DFT results

We ran r2SCAN-D4//ωB97X-D3(BJ) on the gas-phase dissociative ionization e⁻ + WF5(NHtBu) → WF5⁺ + NHtBu + 2 e⁻ (remark: not checked against measurements) and found that its 0 K thermochemical threshold energy is 12.12 eV.